Simulation summary

| Compound | Case | Functional | Remark | Result |
|---|---|---|---|---|
| hydroxylated α-Al2O3(0001) slab carrying 15.3 bridging OH groups per square nanometer of surface | C atom (in C2CoO2; bonded to O and Co; one of 2 alike) of the adsorbed product of the step O-H* + CoCp(CO)2 → O-Co(CO)2* + CpH, coverage 0.73 per nm² | HSE06 ΔSCF on r2SCAN+rVV10 geometries | not checked against measurements; the product may have lower forms; less sure, as electrons probably drifted into a level that the hole pulls down | core-level C 1s binding-energy shift (relative to C bonded to O and Co in gaseous CoCp(CO)2) -1.21 eV |
| bare monoclinic-phase HfO2 (-111) substrate | C atom (in C4H12NSi; bonded to 3 H and C; one of 2 alike) of the adsorbed product of the step SiH2(NEt2)2 → SiH2(NEt2)* + NEt2*, coverage 0.76 per nm² | HSE06 ΔSCF on r2SCAN+rVV10 geometries | not checked against measurements; the product may have lower forms | core-level C 1s binding-energy shift relative to C bonded to 3 H and C in gaseous SiH2(NEt2)2 0.03 eV |
| SiO2(101) (α-cristobalite, single SiOH: 4.9 nm⁻²) | C atom (in C12H15HfS; bonded to 3 H and C; one of 2 alike) of the adsorbed product of the step O-Hf(MeCp)2(OMe)* + H2S → O-Hf(MeCp)2(SH)* + MeOH (earlier: Hf(MeCp)2Me(OMe) binds at O-H and loses Me as CH4), coverage 0.61 per nm² | r2SCAN ΔSCF on r2SCAN+rVV10 geometries | not checked against measurements; the product may have lower forms | core-level C 1s binding-energy shift (relative to C bonded to 3 H and C in gaseous Hf(MeCp)2Me(OMe)) -0.18 eV |
| amorphous Si3N4 with areal densities of 4.3 × 10¹⁴ NH2/cm² and 4.3 × 10¹⁴ NH/cm² | C atom (in a molecule with no bond to the surface; bonded to 3 H and Si; one of 3 alike) of intact adsorbed SiMe3(NMe2), coverage 0.86 per nm² | HSE06 ΔSCF on r2SCAN+rVV10 geometries | not checked against measurements; one small patch, and a learned potential made the glass; the surface is metastable, as it has a lower form | C 1s core-electron binding energy (CEBE) relative to that of C with 3 H and one Si as bonded neighbours in the free Me3SiNMe2 molecule -0.75 eV |
| bare monoclinic-phase ZrO2 (-111) substrate | C atom (bonded to 2 H, N and C, and to Zr of the surface) of intact adsorbed Zr(NEtMe)4, coverage 0.75 per nm² | HSE06 ΔSCF on r2SCAN+rVV10 geometries | not checked against measurements | C 1s XPS binding-energy shift from gaseous TEMAZ C bonded to 2 H, N and C -0.03 eV |
| SiO2 on 4H-SiC(0001) and (000-1) | C atom (bonded to 3 Si at 1.77 to 1.78 Å; 2.1 Å from the defect's centre; 5.9 Å into the 4H-SiC from the interface at the C face (000-1) of 4H-SiC) at a Si vacancy (charge -3; spin moment 1 μB; 3.8 Å into the 4H-SiC from the interface at the C face (000-1) of 4H-SiC) in a stack | PBEsol ΔSCF on HSE06 geometries | atoms' shifts narrowly missed their lab check; one small model of the interface; the mean of any spin-split line | C 1s binding energy shift with respect to the average in the interior of defect-free 4H-SiC -2.88 eV |
| pristine wurtzite ZnO(10-10) | C atom (in C5H7O2; bonded to O and 2 C; one of 2 alike) of reacted acetylacetone (enol) (split into C5H7O2 (on Zn) and H (on O)), coverage 0.75 per nm² | HSE06 ΔSCF on r2SCAN+rVV10 geometries | not checked against measurements; other products may be lower; less sure, as electrons probably drifted into a level that the hole pulls down | C 1s CLS relative to the C bonded to O and 2 C in gas-phase acetylacetone (Hacac), with C–O bond 1.25 Å and C–C bonds 1.43 to 1.50 Å -0.75 eV |